r2SCAN+rVV10 shifted to the HSE06 gap predicts that C20H16Cd2N10O16 [P-1, No. 2] has a static index of refraction (electronic only) of 1.88, an ε_inf of 3.53, a refractive index n (λ = 589 nm) of 1.99, a long-wavelength birefringence of 0.522, a Δn(589 nm) of 0.678 and an Abbe number Vd of 7.6. r²SCAN predicts that Li6OsN4 [P42/nmc, No. 137] has an Os-site μ_spin magnitude (incl. SOC) of 0.61 μB.